Simulation summary

Within AM05, ordered Sn₀.₅Ge₀.₅S₀.₅Te₀.₅ (R3m, No. 160) is found to have a calculated electronic band gap of 0.18 eV. Within PBEsol, Ta₃W₂Cu (P4/mmm, No. 123) is found to have a DOS near E_F (about ±0.2 eV) of 0.929 states/eV per atom, a Voigt–Reuss–Hill shear modulus of 69.50 GPa, a modulus of elasticity (Hill average) of 189.6 GPa, an elastic stiffness c11 of 327.8 GPa, an elastic stiffness c12 of 211.3 GPa and an elastic stiffness c13 of 172.0 GPa. Sr2SbBr (P4/mmm) was studied in revM11, where its calculated min. direct gap equals 4.497 eV. Sn6SiO8 (F-43m) (at 7.5 GPa) was studied in PBEsol (remark: without LO-TO splitting), where its top zone-centre optical mode equals 906 1/cm. Within LDA, fcc aluminum is found to have an elastic stiffness c44 of 39.77 GPa and a highest phonon frequency at q = 0 for the cell used in the calculation of 324.4 1/cm. As measured, it has a C44 of 28.2 GPa (fcc, single crystal). Within PBEsol, ZrMn₂O₆ (P3̄1m, No. 162) (under 2.5 GPa) (remark: not the ground state) is found to have a lowest zone-center optical phonon frequency (negative if imaginary) of 197.1 1/cm. Within rSCAN, BaAu₂SnS₄ (I222, No. 23) is found to have an electron effective mass m* of 0.40 m_e. Cd₃Zn₃SeTe₅ (P3m1, No. 156) (ε_[0001] = +3%, uniaxial) was studied in r2SCAN, where its ΔE vs. the undeformed cell equals 6.290 meV/atom and its uniaxial stress σ (positive in tension) equals 2.194 GPa. NbMo₂Si₆ (C222, No. 21) (-1% (001) biaxial strain) was studied in r2SCAN, where its average volume per atom equals 13.5 Å^3/atom. ordered Cd₀.₆Zn₀.₄S₀.₂Te₀.₈ (R3m, No. 160) was studied in r2SCAN, where its calculated min. direct gap equals 0.832 eV. Rb2MoI4Br2 (I4/mmm) was studied in PBEsol (remark: without LO-TO splitting), where its top zone-centre optical mode equals 239 1/cm. Within HSE06, HfNb3C2N2 (Pmmm) (remark: doubtful: it includes the strain energy of another functional's geometry) is found to have a heat of formation of -1.00 eV/atom.